First-principles data

Within DFT-PBE, a film with its surfaces parallel to the (100) planes of Cu$_3$Si (approx. thickness 7 Å, Au instead of the outermost Cu) is found to have a WF of 5.08 eV. a (100)-oriented Al$_2$CuTi surface (Pmn2$_1$) (slab thickness = 6.2 Å) was studied in DFT-PBEsol, where its WF equals 4.46 eV.